| crystal | case | theory | remark | result |
|---|---|---|---|---|
| P substituted on the Co site in the B20 CoSi(001)/O-terminated low-quartz SiO2(0001) coincidence interface | on the most open Co position, 1 solute per 1.54 nm², 8:7 surface-cell ratio, 0° in-plane rotation, SiO2 under 2.9% and 1.8% strain | r2SCAN | not checked against measurements; an idealized interface, with no sites tried inside the SiO2; the partner has distorted; the host has moments that may be an artifact; the interface was relaxed in a higher electronic state | segregation energy relative to a substitutional site in bulk CoSi (negative = favorable segregation) -3.81 eV |
| Co substituting for Si at the coincidence interface of B20 CoSi(001) with Ta-terminated WC-type TaN(0001) | substituting on the most compressed Si site, one antisite atom per 1.54 nm², matched at 8:21 surface cells, rotated by 0°, TaN strained by -0.5% and -1.5% | r2SCAN | not checked against measurements; an idealized interface, with no sites tried inside the TaN; the host has moments that may be an artifact; the interface was relaxed in a higher electronic state | segregation energy relative to a substitutional site in bulk CoSi (negative = favorable segregation) -0.08 eV |
| Cl substituting for Co at the coincidence interface of B20 CoSi(001) with Ti-terminated TiN(111) | A = 1.15 nm² per solute, coincidence lattice of 6:15 surface meshes, azimuthal rotation 0°, TiN strained by 1.5% and -2.4% | RPBE | not checked against measurements; an idealized interface, with no sites tried inside the TiN; the interface was relaxed in a higher electronic state; the solute relaxes over 1 Å off that site | impurity segregation energy at the most favourable site with respect to a substitutional lattice site in bulk CoSi (negative = exothermic) -3.61 eV |